Computed values

We ran r²SCAN on a freestanding nanowire (growth direction [100], diameter 1.64 nm) of tetragonal TaAs (tantalum arsenide) (I4_1md, tetragonal) (42 atoms per repeat, as Ta21As21, 300 K, current along the wire, by projection on atomic spheres) (remark: partly reconstructed from the ideal cut; magnetic here, unlike the bulk, perhaps spuriously; functionals differ widely on its moments; its moments gain little, and may vanish with more k-points; the k-mesh may miscount a channel) and found that its ballistic conductance fraction at undercoordinated sites is 58.0 %.
When gaseous BMe(OiPr)⁺ (singlet, cation of: isopropoxo(methyl)boron) is calculated with ωB97X-D3(BJ), the boron–carbon distance (centre to ligand) is 1.511 Å, the r(B-O) is 1.220 Å and the angle between the B–C and B–O bonds is 179 deg.